DFT results

Compound & Symmetry & Case & Method & Remark & Surface energy [J/m²] & observed \\
\hline
CuGaSeTe(010) & No. 9 & 4.1 Å thick layer & PET-OMAD-S (machine-learned potential) & - & 0.3 & - \\
Li$_2$GaAlO$_4$(010) & No. 12 & 7.2 Å thick layer & DFT (r2SCAN) & doubtful: it includes the strain energy of another functional's geometry & 2.0 & - \\
hafnium titanate(100) & No. 119 & 7.8 Å thick layer & DFT (r2SCAN) & doubtful: it includes the strain energy of another functional's geometry & 0.8 & - \\
tetragonal cesium superoxide(100) & No. 139 & 4.5 Å thick layer & DFT (r2SCAN) & doubtful: it includes the strain energy of another functional's geometry & 0.2 & - \\
TiHfCN(11-20) & No. 166 & 4.7 Å thick layer & DFT (PBEsol) & - & 3.5 & - \\
TaMoN(100) & No. 129 & 7.7 Å thick layer & WC & doubtful: it includes the strain energy of another functional's geometry & 3.5 & - \\
AgAl$_3$(010) & No. 12 & 4.4 Å thick layer & DFT (PBE) & - & 0.9 & - \\
zinc-blende boron phosphide(110) & No. 216 & 6.4 Å thick layer & SCAN & doubtful: it includes the strain energy of another functional's geometry & 2.2 & - \\
WMoGe2Si2 & C2/m & (100) surface, 12.1 Å film & DFT (PBE) & - & 1.8 & - \\
YScN2 & P4/mmm & (110) surface, 21.3 Å film & DFT (PBEsol) & doubtful: it includes the strain energy of another functional's geometry & 1.1 & - \\
Al$_5$PAs$_3$Sb(010) & No. 8 & 6.1 Å thick layer & PET-OMAD-S (machine-learned potential) & - & 0.8 & - \\
Ta$_2$NbC$_3$(100) & No. 12 & 13.3 Å thick layer & optB88-vdW & doubtful: it includes the strain energy of another functional's geometry & 1.7 & - \\
cooperite (platinum(II) sulfide) & - & (101) surface plane, 9.0 Å thick layer & DFT (PBEsol) & - & 0.9 & - \\
FeB-type titanium monosilicide(010) & - & 3.6 Å thick layer & WC & doubtful: it includes the strain energy of another functional's geometry & 2.2 & - \\
Al$_2$Cu(001) & No. 12 & 13.5 Å thick layer & r2SCAN+rVV10 & doubtful: it includes the strain energy of another functional's geometry & 1.0 & - \\
sederholmite (nickel selenide) & - & (10-10) surface plane, 9.4 Å thick layer & DFT (PBE) & doubtful: it includes the strain energy of another functional's geometry & 0.3 & - \\
fcc silver(001) & - & 6.2 Å thick layer & DFT (PBEsol) & doubtful: it includes the strain energy of another functional's geometry & 1.1 & Ag (Fm-3m): mean surface energy 1.14 J/m² (crystal-vapor) \\
β-PtAl(110) & - & 6.6 Å thick layer & WC & doubtful: it includes the strain energy of another functional's geometry & 1.3 & - \\
NiAg(11-20) & No. 187 & 4.0 Å thick layer & DFT (r2SCAN) & - & 1.3 & - \\
TaSi$_3$C$_2$Ge$_2$(11-20) & No. 156 & 6.7 Å thick layer & DFT (PBEsol) & - & 0.9 & - \\
HfZrN & Pmn21 & (100) surface, 6.6 Å film & DFT (PBE) & - & 2.2 & - \\
InBAs$_2$(11-20) & No. 160 & 7.6 Å thick layer & DFT (LDA) & doubtful: it includes the strain energy of another functional's geometry & 0.4 & - \\
InGaAs2 & Cm & (010) surface, 8.4 Å film & PET-OMat-S (machine-learned potential) & - & 0.5 & - \\
Nb2MoCN2 & P-6m2 & (11-20) surface, 7.4 Å film & MACE-MPA-0 (machine-learned potential) & - & 2.2 & - \\
TiMoN$_2$(10-10) & No. 164 & 7.4 Å thick layer & DFT (PBE) & - & 2.0 & - \\
In$_2$Te$_2$S(010) & No. 8 & 6.4 Å thick layer & DFT (LDA) & doubtful: it includes the strain energy of another functional's geometry & 0.4 & - \\
B1 tantalum carbide(110) & - & 4.7 Å thick layer & r2SCAN+D3(BJ) & - & 4.1 & TaC (phase not stated): mean surface energy 1.29 J/m² (1373 K) \\
BaCuP(11-20) & No. 194 & 4.1 Å thick layer & PET-OMat-S (machine-learned potential) & - & 0.6 & - \\
hexagonal gallium phosphide(10-10) & - & 16.6 Å thick layer & DFT (r2SCAN) & - & 0.8 & GaP (F-43m): surface energy 2 J/m² (single crystal, (111) face, indentation bend fracture) \\
B2 GdCd(110) & - & 21.0 Å thick layer & DFT (r2SCAN) & doubtful: it includes the strain energy of another functional's geometry & 1.0 & - \\
ZrGa2-type TiAl$_2$(100) & - & 11.8 Å thick layer & DFT (PBE) & - & 1.7 & - \\
CoCu(11-20) & No. 187 & 8.6 Å thick layer & DFT (PBE) & doubtful: it includes the strain energy of another functional's geometry & 2.4 & - \\